{"formula": "cubic BAs", "sg": "F-43m", "case": "Be migration by the interstitial mechanism, path: the lowest for long-range travel, charge +2", "xc": "hybrid DFT (HSE06)", "remark": "not checked against measurements", "lowest principal value of the saddle's elastic dipole less the ground state's orientation average (positive if it expands the crystal) [eV]": 0.5, "middle principal value of the saddle's elastic dipole less the ground state's orientation average (positive if it expands the crystal) [eV]": 3.2, "highest principal value of the saddle's elastic dipole less the ground state's orientation average (positive if it expands the crystal) [eV]": 3.2}
{"formula": "wurtzite BeO", "case": "vacancy-mediated Ga diffusion on the Be sublattice, path: the lowest for long-range travel within one plane, charge -1", "xc": "hybrid DFT (HSE06)", "remark": "a rival form or path lies close; not checked against measurements", "lowest principal value of the saddle's elastic dipole less the ground state's orientation average (positive if it expands the crystal) [eV]": -1.5, "middle principal value of the saddle's elastic dipole less the ground state's orientation average (positive if it expands the crystal) [eV]": 0.6, "highest principal value of the saddle's elastic dipole less the ground state's orientation average (positive if it expands the crystal) [eV]": 11.9}